{"compound": "amorphous SiO2 with 4.1 F per nm²", "system": "etch step (*O)SiF3 + Cl(g) → *O• + SiClF3(g) (Cl• breaking the last Si-O back bond, from the Si side; once the site has reacted with 1 HF), at a site where one Si atom starts bonded to F at 1.56, F at 1.56, F at 1.57, O at 1.60 Å, 1.45 nm² cell", "method": "r2SCAN+rVV10", "remark": "this method missed its lab check on barriers; one patch of a glass that a learned potential made; one site of one small amorphous model; semilocal DFT tends to lower or remove radicals' barriers; the surface is metastable, as it has a lower form; without the halogen atom's spin-orbit coupling", "saddle-point energy relative to the separated reactants [eV]": 0.80}
{"compound": "Si2H6 on the bare Y2O3(111) surface, bixbyite structure", "system": "coverage 0.52 per nm², reacted: split into SiH3 (on Y) and SiH3 (on O), 1 Si-Si bond opened", "method": "rev-vdW-DF2//r2SCAN+rVV10", "remark": "not checked against measurements; other products may be lower", "reactive adsorption energy relative to the gas-phase molecule (negative = exothermic) [eV]": -1.98}
{"compound": "F-terminated m-HfO2(-111) (18.3 F nm⁻²)", "system": "N atom (bonded to 2 N, and to Hf of the surface) of intact adsorbed benzotriazole, θ = 0.76 nm⁻²", "method": "r2SCAN ΔSCF on r2SCAN+rVV10 geometries", "remark": "not checked against measurements; the surface is metastable, as it has a lower form; a bond of the surface opens", "core-level N 1s binding-energy shift (relative to N bonded to 2 N in gaseous benzotriazole) [eV]": 1.83, "initial-state part of the N 1s shift (relative to N bonded to 2 N in gaseous benzotriazole) [eV]": 3.25, "final-state (screening) part of the N 1s shift (relative to N bonded to 2 N in gaseous benzotriazole) [eV]": -1.42}
{"compound": "gaseous InMe2(dmp)", "system": "name: (3-dimethylaminopropyl)dimethylindium (DADI)", "method": "G0W0@ωB97X-D3(BJ)//ωB97X-D3(BJ)", "ionization energy of occupied level 1, counted from the highest, degenerate levels grouped [eV]": 8.2}
{"compound": "argutite (germanium oxide)", "system": "chromium dopant on a germanium site (Cr_Ge), charge -1, spin 3/2, about D2h symmetry, nucleus: Ge with 6 O at 1.86 to 1.94 Å, 3.41 Å from the atom with the most spin, mean of 4 alike", "method": "DFT-HSE06", "germanium-73 quadrupole coupling constant (QCC) [MHz]": 12.1, "asymmetry parameter η": 0.26, "integrated spin magnetization in the atom's Voronoi volume [electrons]": 0.002, "s-orbital spin population in the atom's PAW sphere [electrons]": 0.001, "site-projected net spin of p character (PAW sphere) [electrons]": 0.001}
{"compound": "Al7BN8", "space_group": "Cm", "system": "arsenic interstitial defect (As_i), alloy with ordered site occupancies", "method": "G0W0@r2SCAN + r2SCAN relaxation energies", "remark": "a lower state may be missing; an unsure finite-size correction; the host's gap may be too narrow; not converged with the cell's size; not checked against measurements", "charge-state transition level (+3/+1) referenced to the VBM [eV]": 2.32}
{"compound": "gaseous RuH2(PF3)2", "system": "name: dihydridobis(trifluorophosphine)ruthenium", "method": "binary-encounter-Bethe (BEB) theory on G0W0 levels//ωB97X-D3(BJ)", "remark": "not checked against measurements", "electron-impact TICS at 70 eV [Å²]": 18.5, "electron-impact TICS at 100 eV [Å²]": 19.1, "electron-impact TICS at 200 eV [Å²]": 16.6, "electron-impact TICS at 500 eV [Å²]": 10.6, "electron-impact TICS at 1000 eV [Å²]": 6.62}
{"compound": "Ru(0001), with a quarter layer of O in hcp hollows (2×2)", "system": "band of the antisymmetric deformation of CH3 bonded to In (mixed with the antisymmetric deformation of CH3 bonded to Ru; 4 modes per cell) at the reacting site after the step InMe3 → InMe2* + Me*, 1.0 nm² surface cell", "method": "r2SCAN+rVV10", "remark": "such values missed their lab check in r2SCAN+rVV10; the product may have lower forms", "intensity-weighted band centre (harmonic) [cm-1]": 1431, "vibrational wavenumber in the harmonic approximation with hydrogen exchanged for deuterium [cm-1]": 1037}
{"compound": "amorphous multicomponent oxide with In, Ga and Zn cations in a mole ratio of 1:2:1", "system": "Ga atom (bonded to 4 O; 3.25 Å from the defect) at an O vacancy holding two H (charge 0; as two H on metals; the missing O was bonded to 2 Ga and 1 Zn; nearest metals Ga at 1.7 Å, Zn at 2.6 Å, Ga at 2.6 Å, Ga at 3.1 Å and Ga at 3.1 Å)", "method": "HSE06 on r2SCAN geometries", "remark": "such values missed their lab check; a learned potential made the glass; includes a lasting rearrangement of the glass", "⁷¹Ga QCC (C_Q) [MHz]": 11.5}
{"compound": "AlAs", "space_group": "F-43m", "system": "recoiling As atom, bonded to 4 Al, 144-atom cell at 0 K, kicked about 3° off [-1-1-1], 3° from pointing at a bonded neighbour, on a line that passes 0.1 Å from the Al atom 2.5 Å ahead, one trajectory after a recoil of 11.9 eV", "method": "DFT-r2SCAN", "remark": "not checked against measurements", "trajectory maximum of E_pot − E_pot(perfect crystal) [eV]": 9.08}
{"compound": "parallel bilayer of CdI2-type ZnCl2 on HfS2 sliding from AbC AbC to AbC BcA stacking", "system": "stacking order: bottom → top, anions: uppercase, in-plane lattices: strained to match", "method": "optB86b-vdW", "remark": "not checked against measurements", "lattice const. [Å]": 3.585, "change in electrostatic potential difference across the slab (vacuum above minus vacuum below) [mV]": -29.6, "2D ferroelectric polarization (half the magnitude of the out-of-plane dipole change per area on switching) [pC/m]": 0.131, "ideal interlayer shear strength for sliding from AbC AbC stacking [MPa]": 318}
{"compound": "GaN(10-10), with one NH2 on each top Ga and one H on each top N, after replacing 4.1 NH2 per nm² by Cl", "system": "0.99 nm² cell", "method": "HSE06//r2SCAN+rVV10", "vacuum-level shift ΔE_vac from the unmodified surface, with the slab-interior potential as reference [eV]": 0.78}
{"compound": "gas-phase dissociative ionization e⁻ + Co(iPr-amd)2 → Co(iPr-amd)⁺ + iPr-amd + 2 e⁻", "system": "iPr-amd: N,N'-diisopropylacetamidinato", "method": "ωB97M-V//ωB97X-D3(BJ)", "remark": "not checked against measurements", "thermochemical threshold at 0 K [eV]": 10.11}
{"compound": "trinickel silicide", "space_group": "Pm-3m", "system": "tungsten dopant on a nickel site (W_Ni)", "method": "DFT-r2SCAN", "remark": "not checked against measurements", "solution energy of W relative to bulk W and bulk Ni [eV]": 1.89}
{"compound": "Al(CH3O)(CH3)2* on Al-terminated D0₂₃ (tI16) ZrAl3(110)", "method": "detailed balance with unit sticking on rev-vdW-DF2", "remark": "this method missed its lab check on binding energies; some starts fell apart, so it may be short-lived", "log₁₀ of the desorption rate coefficient in s⁻¹ at 200 °C": -1.2, "log₁₀ of the desorption rate coefficient in s⁻¹ at 300 °C": 2.2, "log₁₀ of the desorption rate coefficient in s⁻¹ at 400 °C": 4.6}
{"compound": "reaction Mo(CH2CHCH2)Cp(CO)2* → Mo(CH2CHCH2)Cp(CO)* + CO* on Mo(321)", "method": "r2SCAN+rVV10//rev-vdW-DF2", "remark": "the same calculation in rev-vdW-DF2 missed its lab check", "TS energy vs. gas-phase reactant [eV]": -5.85}